Fe_Mn (14-fold site) in ThMn12 in I4/mmm (1 in 24) was studied in r2SCAN (remark: doubtful), where its electronic density of states near the Fermi level (within about 0.4 eV) equals 0.844 states/eV per atom, its spin polarisation in the vicinity of the Fermi level equals -14.21 %, its total spin moment per cell equals 24.51 Bohr magnetons and its max. atomic spin moment m_s equals 3.879 Bohr magnetons.
Rh15Ir2Pt19 in P-1 (far pair) was studied in r2SCAN-L, where its electronic density of states near the Fermi level (within about 0.4 eV) equals 1.556 states/eV per atom.
MoPd12 in Im-3 was studied in PBEsol, where its electronic density of states near the Fermi level (within about 0.4 eV) equals 1.172 states/eV per atom.
Within SOGGA, Sr3Au2Sn2Pb2 in Cm is found to have an electronic density of states near the Fermi level (within about 0.4 eV) of 0.408 states/eV per atom and a Sr3Au2Sn4–Sr3Au2Pb4 mixing energy (C2/m endmembers as reference) of 2.108 meV/atom.
Cr substituting for Mo (6-fold site) in HfMoCN in P31m (11.1% Cr) was studied in PBEsol, where its electronic density of states near the Fermi level (within about 0.4 eV) equals 0.442 states/eV per atom.
Within BEEF-vdW, a neutral U interstitial in USb2 in P4/nmm (24-atom cell) is found to have an electronic density of states near the Fermi level (within about 0.4 eV) of 1.767 states/eV per atom, a spin polarisation in the vicinity of the Fermi level of 32.30 %, a total spin moment per cell of 5.024 Bohr magnetons and a max. atomic spin moment m_s of 2.084 Bohr magnetons.
Within rev-vdW-DF2, a neutral B vacancy in CaCuBN in P4/nmm (32-atom cell) is found to have an electronic density of states near the Fermi level (within about 0.4 eV) of 0.262 states/eV per atom.
Ga_Si in MnFeSi2 in Fm-3m (1 in 16) was studied in PBEsol, where its electronic density of states near the Fermi level (within about 0.4 eV) equals 0.787 states/eV per atom.